Calculations on an O vacancy close to the o-Hf0.5Zr0.5O2(100)/a-SiO2 heterointerface (interface 1, 1.8 Å deep in orthorhombic Hf0.5Zr0.5O2, 2 bonds to Hf and 1 to Zr) with TASK (remark: one site in one model; the defect moves or rebonds away from this site; the same calculation in HSE06 missed its lab check) yield an ε(+2/0) above the valence band of orthorhombic-phase Hf0.5Zr0.5O2 of 4.54 eV.